Computed values

formula	system	functional	remark	result
the gas-phase silylation Ga(CH3)3 + SiH2Cl2 → Ga(SiHCl2)(CH3)2 + CH4	-	CCSD(T)//ωB97X-D3(BJ)	not checked against measurements	enthalpy of reaction at 298 K -25.5 kJ mol⁻¹
the gas-phase reaction Al(C2H5)3 → AlH(C2H5)2 + C2H4	-	PBE0-D3(BJ)	the same calculation in ωB97M-V missed its lab check	reaction enthalpy at 298 K 134.3 kJ mol⁻¹; molar reaction entropy at 298 K, 1 bar 158 J/(mol K)
gas-phase reaction HfCl4 + H2O → HfCl3(OH) + HCl	-	PBE0-D3(BJ)	not checked against measurements	reaction enthalpy at 298 K 16.1 kJ mol⁻¹; ΔS of reaction at T = 298 K and p = 1 bar 18 J/(mol K)
exchange reaction SnCl₄(g) + BH₃(g) → SnHCl₃(g) + BH₂Cl(g)	-	PW6B95-D3(BJ)//ωB97X-D3(BJ)	not checked against measurements	enthalpy of reaction at 298 K -32.3 kJ mol⁻¹
gas-phase reaction TaCl5 + H2S → TaCl4(SH) + HCl	-	PBE0-D3(BJ)	not checked against measurements	reaction enthalpy at 298 K 22.1 kJ mol⁻¹; ΔS of reaction at T = 298 K and p = 1 bar 2 J/(mol K)
the gas-phase reaction SnMe3(OiPr) → SnMe3(OH) + propene	-	PBE0-D3(BJ)	not checked against measurements	reaction enthalpy at 298 K 68.3 kJ mol⁻¹; ΔS of reaction at T = 298 K and p = 1 bar 184 J/(mol K)
gas-phase reaction HfCpCl3 + Si(O)(OSiH3)2 → Hf(OSi(OSiH3)2(cyclo[CHCHCHCHCH]))Cl3	second reactant: a molecular model of a silanone, which is an Si=O; surface modeled: silica	PW6B95-D3(BJ)//ωB97X-D3(BJ)	not checked against measurements; the new group bends back onto the metal, which a surface may not allow	enthalpy of reaction at 298 K -219.5 kJ mol⁻¹
gas-phase reaction Mo(OtBu)6 + H2O → Mo(OH)(OtBu)5 + tBuOH	-	PBE0-D3(BJ)	not checked against measurements	reaction enthalpy at 298 K -1.4 kJ mol⁻¹; ΔS of reaction at T = 298 K and p = 1 bar 47 J/(mol K)